Simulation summary

DD-PBE0 on HSE06 geometries gives Sn_Ga–Li_Ga in gallium nitride (GaN) (charge 0, spin 1/2, about C1 symmetry, nucleus: Ga with 4 N at 1.94 to 1.95 Å, 3.51 Å from the atom with the most spin) a ⁶⁹Ga quadrupole coupling constant of 1.19 MHz and a Voronoi spin population of the atom of -0.002 electrons.